Li3AgGe2O6 (space group P21) by DFT-HSE06 => formation enthalpy -1.66 eV/atom
monoclinic Ca4SnPbTe6 (space group #12) by PET-OMAD-S (machine-learned potential) => bulk modulus 39 GPa
cubic RbCsO (space group #216) by DFT-HSE06 => mass density 4.534 g/cm3, average nearest-neighbor distance 3.032 Å, lattice parameter a 7.002 Å, average of the 4 shortest interatomic distances from the Cs site 3.032 Å
trigonal CsCdGaCl6 (space group #149) by MACE-MPA-0+D3(BJ) (machine-learned potential) => cell volume per atom 32.2 Å3/atom
monoclinic LaSc2H3At6 (space group #8) by HSE06+D3(BJ) => calculated band gap Eg 2.63 eV
Hf3TiRh4As4 (space group P-43m) by SOGGA11 => bulk modulus 157 GPa
monoclinic LaYSe4 (space group #12) by DFT-r2SCAN => formation enthalpy -1.87 eV/atom
monoclinic NaAlSe2 (space group #15), +0.8% biaxial strain in the (001) plane by HISS => calculated minimum vertical band gap 4.066 eV
ScIn2N3 (space group P-3m1), -2.25% biaxial strain in the (0001) plane, other dimensions held by r2SCAN+rVV10 => strain energy 21.22 meV atom⁻¹, half-trace of the in-plane stress tensor (compression negative) -12.55 GPa
orthorhombic VCr3B2 (space group #42), +1.6% uniaxial strain along [001] by DFT-PBEsol => cell volume per atom 9.5 Å3/atom
tetragonal CdGeBi2 (space group #122) by PET-OMAD-S (machine-learned potential) (remark: without LO-TO splitting) => highest phonon wavenumber at q = 0 (without LO–TO splitting) 180 cm^-1
tetragonal Au5In (space group #123) by OFR2 => cell volume per atom 18.1 Å3/atom